Computed values

Compound, Symmetry, System, Functional, Remark, Density of electronic states g(E) within roughly 0.2 eV on either side of the Fermi level [states/eV per atom]
L12 ZrPt3, -, "(111) facet, 9.2 Å thick film", hybrid DFT (HSE06), doubtful, 0.392
Y4CTe2, "C2/m, monoclinic", "(110) facet, 10.9 Å thick film", hybrid DFT (HSE06), -, 0.465